NH adlayer on Al-terminated Al3Ta(110), A = 1.4 nm²; r2SCAN+rVV10//rev-vdW-DF2 (remark: not checked against measurements; lies above a mixture of thinner and denser layers in rev-vdW-DF2); mean formation energy per adsorbate (6.5 per nm², against NH3(g) and H2(g)): -0.70 eV
CH3CH(ads) → CH3C(ads) + H(ads) on the Ru(0001) surface; harmonic transition-state theory on RPBE//rev-vdW-DF2; log10 of the forward rate constant in s⁻¹ (200 °C): 13.0; log10 of the forward rate constant in s⁻¹ (300 °C): 13.1; log10 of the forward rate constant in s⁻¹ (400 °C): 13.1; log10 of the backward rate constant in s⁻¹ (300 °C, per site at unit coverages): 6.1
amorphous SiBCN with 8% H (modelled as Si28B24N54C8H10), reaction Si-N + NH3 → Si-NH2 + H-N of one molecule with one Si-N bond, at one 1.67 Å bond picked as typical, with the attacked Si bonded to 3 N and 1 C, and the leaving N to 3 Si at angles of 124° and 140° to the bond; PBE0-D3(BJ) on r2SCAN+rVV10 geometries (remark: the glass is a bond-switching model; this glass's gap and easiest reactions may be those of defects; the attacked bond doesn't fully break); computed gap of the cell at Γ (at the transition state): 3.89 eV; computed gap of the cell at Γ (in the product): 3.88 eV
gas-phase reaction AlCp → Al + Cp; optB88-vdW//PBE0-D3(BJ) (remark: not checked against measurements); reaction enthalpy at 298 K: 372.4 kJ/mol
clean Mo(110) surface, reaction MoO2Br2 → MoOBr2* + O* at a full inhibitor layer of acetylacetone (enol) (bound by Hacac → C5H7O2* + ½ H2; 3.3 per nm²), supercell area of 1.54 nm²; r2SCAN+rVV10; reacting Mo-O distance at the transition state (shorter of two): 1.94 Å; reacting Mo-O distance at the transition state (longer of two): 2.83 Å; reacting Mo-Mo distance at the transition state: 3.18 Å
gas-phase reaction Rh(allyl)(chd) → Rh(chd) + allyl, chd: 1,3-cyclohexadiene; CCSD(T)//PBE0-D3(BJ) (remark: not checked against measurements; a structure keeps a stray imaginary mode; the program warned about an electronic state); bond dissociation enthalpy at 298 K: 365.3 kJ/mol
single-layer MoS2 after substitution of 8.6 S/nm² by O, removal of one surface atom as SO2(g), cell area 1.40 nm²; RPBE//r2SCAN+rVV10 (remark: not checked against measurements; an upper bound); removal energy (at the easiest site found, with any ligands taken from the surface): 7.17 eV
Cu (Fm-3m), C-F pair (interstitial C and F on Cu's site), 108-site supercell, 2.61 Å apart, sharing no host neighbours, C beside 5 Cu; PBEsol on rescaled r2SCAN geometries (remark: not checked against measurements); binding energy (positive if they attract): -0.001 eV
the third transition state in the aqueous cleavage of the Si-Si bond of SiH2(OH)-SiH(SiH3)2 (a cluster model of silicon) by HF, 3 further explicit waters, etchant at 1 mol/L, associative path; at this point: 3 H transfers; B3LYP-D4/C-PCM; Si-Si distance (bond to the leaving group): 4.169 Å; magnitude of the imaginary frequency: 745 cm-1
cleavage of chlorine from surface-bound SiCl2I2, with SiClI2 and Cl both staying adsorbed, on NiSi2(111) terminated by silicon; harmonic transition-state theory on RPBE//rev-vdW-DF2 (remark: a lower path, on which other bonds change too, may exist); log10 of the backward rate constant in s⁻¹ (300 °C, per site at unit coverages): -3.4; log10 of the reaction probability per collision from the gas (300 °C): -14.9
the aqueous cleavage of the Si-O bond of Si(OSiH3)(OH)2-OH (a cluster model of SiO2) by F⁻, 3 further explicit waters, etchant at 1 mol/L, associative path; ωB97M-V/SMD//B3LYP-D4 (remark: this method missed its lab check); Gibbs energy barrier at 25 °C (largest rise from the reactants or any minimum reached first): 78.6 kJ/mol; log10 of the Eyring rate per bond in s⁻¹ (25 °C, 1 mol/L of etchant): -1.0; log10 of the second-order Eyring rate constant per bond in L mol⁻¹ s⁻¹ (25 °C, dilute limit): -1.0
Pt7Cu (Fm-3m), (111) single crystal, transport along [10-1], fully diffuse surface scattering (p = 0); r2SCAN + a Boltzmann size-effect model (remark: not checked against measurements; its bulk resistivity comes from a calculation that missed its lab check); square-wire resistivity at 295 K (5 nm wide): 17.7 μΩ cm; square-wire resistivity at 295 K (10 nm wide): 14.0 μΩ cm; square-wire resistivity at 295 K (20 nm wide): 11.9 μΩ cm
cleavage of CHCHCHCHC* into CHCHCH* and CHC* on PtSi(011) terminated by Si (axis convention b < a < c); optB88-vdW//rev-vdW-DF2 (remark: the same calculation in rev-vdW-DF2 missed its lab check; the surface itself rearranges); activation barrier from the adsorbed reactant: 1.64 eV
gaseous Si(allyl)(OMe)3⁺, doublet, rearranged, cation of: (allyl)trimethoxysilane; ωB97X-D3(BJ); shortest Si-C distance: 2.027 Å; shortest Si-O distance: 1.597 Å
wurtzite GaN (P63mc), B on Ga's site next to F on N's site, charge +2, atom: N with 1 B at 1.52 Å and 3 Ga at 2.03 to 2.04 Å, 1.5 Å from the defect; PBEsol ΔSCF on r2SCAN geometries (remark: such values missed their lab check); core-level N 1s binding-energy shift (relative to the perfect crystal): 1.20 eV
gaseous PH2(CF3), name: (trifluoromethyl)phosphine; ωB97M-V//ωB97X-D3(BJ); vertical ionization energy: 11.08 eV
C vacancy near the interface of SiO2 on 4H-SiC(1-100), 5.6 Å past interface 1 into 4H-SiC, position bonded to 4 silicon atoms; hybrid DFT (HSE06) (remark: one site in one model; this method missed its lab check); isotropic Si-29 hyperfine coupling of the atom with the most spin (charge state +1): -282.3 MHz
Ge(OH)3-NHGe(OH)3 + H3O⁺ acid hydrolysis reaction (aq, Ge–N cleavage, cluster model of oxidized Ge nitride surface), with 3 extra explicit water molecules and 1 M etchant, via an associative route; ωB97M-V/SMD//B3LYP-D4 (remark: this method missed its lab check; a lower path may exist); gas-phase electronic part of the Gibbs energy barrier at 25 °C: -63.4 kJ/mol; continuum solvation part of the Gibbs energy barrier at 25 °C: 20.5 kJ/mol; zero-point part of the Gibbs energy barrier at 25 °C: 16.7 kJ/mol; thermal enthalpy part of the Gibbs energy barrier at 25 °C: -8.9 kJ/mol; entropic (-TΔS) part of the Gibbs energy barrier at 25 °C: 74.0 kJ/mol
the reaction MoO2(NH)Cl2* → MoO2(HCl)NCl* on Mo/N-terminated β-Mo2N(001); harmonic transition-state theory on r2SCAN+rVV10//rev-vdW-DF2 (remark: the same calculation in rev-vdW-DF2 missed its lab check on barriers; no saddle was found on the path); log10 of the forward rate constant in s⁻¹ (200 °C): 0.5; log10 of the forward rate constant in s⁻¹ (300 °C): 2.8; log10 of the forward rate constant in s⁻¹ (400 °C): 4.5
surface-bound SiBr3N(CH3)2 on silicon-terminated NbSi2(10-12); detailed balance with unit sticking on rev-vdW-DF2 (remark: this method missed its lab check on binding energies); log10 of the desorption rate constant in s⁻¹ (200 °C): 10.7; log10 of the desorption rate constant in s⁻¹ (300 °C): 11.9; log10 of the desorption rate constant in s⁻¹ (400 °C): 12.8
rutile phase of TiO2, (110) film strained 25% of the way to the lattice of SnO2, space group Ima2, the ideal rutile cell's axes a ≤ b, single domain at 0 K and fixed strain; DFT (PBEsol) (remark: the same calculation in r2SCAN+rVV10 missed its lab check; functionals disagree on whether it's polar; the cell is polar, so this may be a frozen ferroelectric's response; undoped rutile TiO2 comes out much too soft); lowest principal static permittivity: 123; middle principal static permittivity: 245; highest principal static permittivity: 740
amorphous Si3N4 with 4.3 NH2 and 4.3 NH per nm², band of the symmetric N-H stretch of weakly hydrogen-bonded NH2 bonded to Si (one mode per cell), 1.2 nm² cell; rev-vdW-DF2 (remark: not checked against measurements; one small patch, and a learned potential made the glass); infrared intensity (per cell, field normal to the surface): 7.8 km/mol
an NbOI2-type monolayer of NbOBr2, relaxed from a polar start; r2SCAN+rVV10 (remark: this method missed its lab check); polar displacement of the metals along the metal-oxygen chain axis: 0.112 Å
Pt (Fm-3m), cleavage along a (111) plane doped with Ru at Pt sites, Ru areal density 3.72 nm⁻², i.e. 1 per 4 in-plane primitive cells, uncharged cell, interlayer spacing 2.27 Å at the cut; PBEsol on rescaled r2SCAN geometries (remark: not checked against measurements); change in the rigid work of separation per Ru atom (from the pure crystal's): 0.61 eV; peak traction (in rigid separation, estimated at r2SCAN's peak opening): 33.3 GPa; relative change in the peak traction (from the pure crystal's, estimated at r2SCAN's peak opening): 8.4 %
W (Im-3m), pulled along [100] under a steady isostatic pressure of 4 GPa, otherwise free to deform, stress and strain zeroed after pressurization; DFT (PBEsol); true tensile stress (at 1% tensile strain): 4.38 GPa; true tensile stress (at 2.5% tensile strain): 10.4 GPa; true tensile stress (at 5% tensile strain): 18.9 GPa; true tensile stress (at 7.5% tensile strain): 25.4 GPa; true tensile stress (at 10% tensile strain): 29.3 GPa; true tensile stress (at 12.5% tensile strain): 30.7 GPa
gas-phase reaction GeMe3(OMe) → GeMe2(OMe) + Me; r2SCAN-D4//PBE0-D3(BJ); bond dissociation enthalpy at 298 K: 306.6 kJ/mol
F-terminated amorphous Al2O3 (7.2 F nm⁻²), Cl atom (bonded to B, and to Al of the surface; Cl-B 2.08 Å, Cl-surface Al 2.25 Å) of intact adsorbed BCl3, coverage 0.90 × 10¹⁴ cm⁻²; r2SCAN on r2SCAN+rVV10 geometries (remark: one small patch, and a learned potential made the glass; the surface is metastable, as it has a lower form; partly dissociated, with a bond stretched by over 18%; at best metastable, as a reacted form is lower; a bond of the surface opens); Bader charge of Cl (ground state): -0.71 e; Bader charge of Cl (with the core hole, counting its charge): 0.03 e; adsorbate's gain of Bader electrons with the core hole (which overstates the charge transfer): 0.14
formation of SiH3(CH3) and SiF(NH2)3 from HF and Si(NH2)3(CH2SiH3) in aqueous solution, pure water as a continuum only, non-dissociated solutes at 1 mol/L; ωB97M-V/SMD//B3LYP-D4 (remark: checked against only a few measurements; the continuum hydrates HF too weakly); Gibbs energy of reaction at 25 °C: -148.0 kJ/mol; electronic energy of reaction: -137.7 kJ/mol
layered hexagonal (held flat) GaN with Er on 16.7% of the cation sites, stress-free, one quasi-random Ga40Er8N48 cell; DFT (LDA) (remark: not checked against measurements); lattice constant a: 3.392 Å; lattice constant c: 4.663 Å
trigonal Te (P3_121), P_i; hybrid DFT (HSE06) (remark: a lower state may be missing; this method missed its lab check); highest stable charge: 1 e; lowest stable charge: -1 e
gas-phase dissociative ionization e⁻ + Ti(CF3)(OMe)3 → Ti(CF3)(OMe)2⁺ (rearranged) + OCH3 + 2 e⁻; ωB97M-V//ωB97X-D3(BJ) (remark: not checked against measurements); thermochemical threshold energy at 0 K: 10.11 eV
aqueous half-reaction [Fe(CN)5(H2O)]²⁻ + e⁻ ⇌ [Fe(CN)5(H2O)]³⁻, ligand, in any protonation state: cyanide; ωB97M-V/C-PCM//B3LYP-D4 with no outer waters and a literature proton hydration energy (remark: the same calculation in ωB97M-V/SMD missed its lab check; a species may have a lower form); standard reduction potential vs SHE: 0.13 V